compound	space group	theory	Voigt–Reuss–Hill shear modulus [GPa]	Young's modulus E in the Hill approximation [GPa]	C11 [GPa]	C12 [GPa]	C44 [GPa]	Poisson's ratio ν_H in the Hill approximation
BaSrHf2O6	Fm-3m	MACE-MPA-0 (machine-learned potential)	98.66	246.1	316.9	84.76	88.50	0.247